First-principles data

Fe (Fm-3m, No. 225), +4.5% biaxial strain in the (110) plane, other dimensions held by DFT-PBEsol (remark: doubtful) => electronic density of states near the Fermi level (within about 0.2 eV) 1.699 states/eV per atom, strain energy per atom 67.40 meV atom⁻¹, average of the two in-plane principal stresses (tension taken as positive) 17.92 GPa